Simulation summary

We ran HISS on the Rh_Zr defect in baddeleyite (ZrO2) (spin state with total moment 1 μB for defect charge -4 and 0 μB for defect charge -5, metastable form of the defect at charge -5) (remark: one charge is never the lowest (negative U); it has rearranged away from the named sites; this method missed its lab check) and found that its (−4/−5) thermodynamic transition level above the valence band edge is 5.93 eV and its (−4/−5) thermodynamic transition level below the conduction band edge is 0.21 eV.

We ran binary-encounter-Bethe (BEB) theory on Hartree-Fock orbitals with an ωB97M-V threshold on gaseous SnMe3(NMe2) (name: (dimethylamido)trimethyltin) (remark: not checked against measurements) and found that its electron collisional ionisation rate coefficient in a Maxwellian plasma with kT_e = 2 eV is 7.5e-16 m³/s, its electron collisional ionisation rate coefficient in a Maxwellian plasma with kT_e = 3 eV is 4.9e-15 m³/s, its electron collisional ionisation rate coefficient in a Maxwellian plasma with kT_e = 5 eV is 2.9e-14 m³/s and its electron collisional ionisation rate coefficient in a Maxwellian plasma with kT_e = 10 eV is 1.5e-13 m³/s.

When Mo on Ta's site in amorphous TaN (mean over sites) is calculated with DFT (r2SCAN) (remark: a learned potential made the glass), the Bader charge of Mo is 1.16 e, the atomic volume of Mo from Bader analysis is 13.2 Å³, the magnetic moment of the molybdenum atom, m(Mo) is 0.0 μ_B and the shortest Mo–X distance (X = any atom) is 2.06 angstrom.

When an O atom (bonded to 1 In and 3 Zn; 3.57 Å from the defect) at an O vacancy (charge +2; the missing O was bonded to 1 In, 1 Ga and 2 Zn; nearest metals Zn at 1.7 Å, In at 2.3 Å, Ga at 2.5 Å, Zn at 3.1 Å and Zn at 3.3 Å) in a-InGaZnO (In:Ga:Zn = 1:1:2) is calculated with DFT (r2SCAN) (remark: such values missed their lab check; a learned potential made the glass; includes a lasting rearrangement of the glass), the ¹⁷O NMR quadrupolar coupling parameter C_Q is -1.73 MHz and the EFG asymmetry parameter η is 0.56.

We ran hybrid DFT (HSE06) on P on Si's site next to interstitial C in 4H-SiC (space group P63mc) (4H polytype, charge 0, spin 1/2, on the hexagonal site of Si, about Cs symmetry) and found that its combined contribution of all carbon atoms to the net spin magnetisation is 0.81 electrons, its combined contribution of all phosphorus atoms to the net spin magnetisation is 0.04 electrons and its combined contribution of all silicon atoms to the net spin magnetisation is 0.16 electrons.

When CHC_ad on the mixed Co–Si termination of CoSi(100) already covered by Si adatoms at an areal density of 16.2 nm⁻² (slab area 1.17 × 10⁻¹⁴ cm² per cell) is calculated with rev-vdW-DF2 (remark: the surface itself rearranges; the layer rearranges into a lower form than its reference; the layer is metastable), the d_min(C–Si), adsorbate C to surface Si is 1.81 angstrom, the d_min(C–Co), adsorbate C to surface Co is 2.31 angstrom, the C–C bond length in the adsorbate is 1.51 angstrom and the d_C–H of the adsorbed species is 1.10 angstrom.

We ran DFT-PBEsol on amorphous solid Ti36Al54C10 (rapidly cooled from the liquid state) (remark: some light atoms bonded to each other; a learned potential made the glass) and found that its DOS at the Fermi level is 0.62 states/(eV atom).

When crystalline GaAs (F-43m) containing 6.25 C_As impurities per hundred As sites (1.4×10²¹ cm⁻³) (non-SOC calculation, ordered array of neutral impurities, host at its undoped r2SCAN lattice constants) is calculated with TASK on r2SCAN geometries (remark: the same calculation in HSE06 missed its lab check), the absorption-edge blueshift is 0.337 eV, the optical effective mass of the valence-band holes is 0.444 m_0 and the unscreened plasma energy ħω_p is 2.06 eV.

When the reaction AsH3(g) → AsH2* + H* (dissociative adsorption; AsH2 goes to the Si atom and H to the Sn atom) at the two atoms of one dimer (bare Si and bare Sn) on unpassivated, adsorbate-free Si(001) surface, 2×1 (slab model with a 2.36 nm² lateral cell) is calculated with RPBE//r2SCAN+rVV10 (remark: r2SCAN+rVV10 missed its lab check on barriers; a lower path may exist), the transition-state energy relative to the adsorbed state is 0.89 eV, the relative energy of the transition state (zero = separated reactants) is 0.38 eV and the reverse barrier is 1.38 eV.

We ran transition-state theory on r2SCAN+rVV10 on the reaction HfCp(NMe2)3 → C11H22HfN3* + H* (by C-H scission; HfCp(NMe2)3 = (cyclopentadienyl)tris(dimethylamido)hafnium) at a full inhibitor layer of butyl(dimethylamino)dimethylsilane (bound by SiMe2(nBu)(NMe2) → SiC8H20N* + ½ H2; 1.3 per nm²), less one molecule per cell, on bare Cu(111) (1.48 nm² cell, gas at 10 Pa) (remark: not checked against measurements; assumes that the H is carried off; with estimated vibrations) and found that its log₁₀ of the net reaction rate per surface site (s⁻¹) at 150 °C, side reactions ignored is 4.1, its log₁₀ of the net reaction rate per surface site (s⁻¹) at 250 °C, side reactions ignored is 3.9 and its log₁₀ of the net reaction rate per surface site (s⁻¹) at 350 °C, side reactions ignored is 3.2.

When HCl adsorbed on Si-terminated hexagonal MoSi2(10-11) is calculated with detailed balance with unit sticking on rev-vdW-DF2 (remark: this method missed its lab check on binding energies; some starts fell apart, so it may be short-lived), the log10 of the desorption rate constant in s⁻¹ at 200 °C is 11.6, the log10 of the desorption rate constant in s⁻¹ at 300 °C is 11.9 and the log10 of the desorption rate constant in s⁻¹ at 400 °C is 12.1.

When the initial uptake of methoxo(methyl)bis(methylcyclopentadienyl)hafnium with no inhibitor on natively oxidised molybdenum (modelled by amorphous MoO3 with 4.1 OH per square nanometre) against amorphous SiO2 with 4.1 OH per square nanometre (precursor supplied at 10 Pa) is calculated with transition-state theory on optB88-vdW//r2SCAN+rVV10 (no better than guessing on published processes) (remark: r2SCAN+rVV10 missed its lab check on sticking probabilities; first steps on ideal surfaces, not a film's selectivity; one patch of a glass that a learned potential made; the reference surface relaxed to a lower form; the slab has a lower form; this approach missed its lab check on selectivity; uptake on oxidised Mo is rough), the log₁₀ of the uptake selectivity ratio, oxidized Mo over SiO2, at 150 °C is 0.0, the log₁₀ of the uptake selectivity ratio, oxidized Mo over SiO2, at 250 °C is 0.0 and the log₁₀ of the uptake selectivity ratio, oxidized Mo over SiO2, at 350 °C is -0.1.

We ran PBE0-D3(BJ)//ωB97X-D3(BJ) on the gas-phase dissociative electron attachment e⁻ + Cu(OH)(Me-amd) → Cu(Me-amd)⁻ (rearranged) + OH (Me-amd: N,N'-dimethylacetamidinato) (remark: not checked against measurements; the double hybrid and the other functionals disagree) and found that its thermochemical reaction threshold ΔE(0 K) is 2.36 eV.

When one impact of a neutral 15 eV He atom on pristine W(100) (normal incidence, impact parameters 1.87 Å to top-layer W and 0.60 Å to W at depth 1.5 Å, slab at 0 K, depth measured from the topmost host atom, positive inward) is calculated with r2SCAN molecular dynamics (remark: one trajectory, not a mean), the projectile nearest-neighbour distance after 0.5 fs is 3.51 angstrom, the projectile nearest-neighbour distance after 2.9 fs is 2.98 angstrom, the projectile nearest-neighbour distance after 5.4 fs is 2.51 angstrom, the projectile nearest-neighbour distance after 7.9 fs is 2.13 angstrom, the projectile nearest-neighbour distance after 10.5 fs is 1.90 angstrom and the projectile nearest-neighbour distance after 13.4 fs is 1.41 angstrom.

When a Zn atom (bonded to 4 O; 3.92 Å from the defect) at interstitial H (charge -1; as a hydroxyl; nearest metals In at 2.3 Å, In at 2.7 Å, Zn at 2.8 Å, In at 2.8 Å and Zn at 3.0 Å) in a-InZnO (In:Zn = 1:1) is calculated with LAK on r2SCAN geometries (remark: such values missed their lab check; a learned potential made the glass; it may ionize in a larger cell; metals trap two of the electrons, and in HSE06 such forms are almost never as stable as charge +1; includes a lasting rearrangement of the glass), the ⁶⁷Zn C_Q is -28.8 MHz.

We ran r2SCAN + dilute-defect thermodynamics with r2SCAN vibrations on the Al_i defect in ZrAl3 (space group Pm-3m, #221) (non-split, open-site interstitial, lowest E_f of those found) (remark: not checked against measurements) and found that its log10 of the equilibrium defect site fraction (per lattice site) at 400 °C, on-stoichiometry is -24.2, its lg cd at thermal equilibrium, 400 °C, +0.2 at.% Al off stoichiometry, cd per lattice site is -23.1 and its lg cd at thermal equilibrium, 400 °C, +0.2 at.% Zr off stoichiometry, cd per lattice site is -25.3.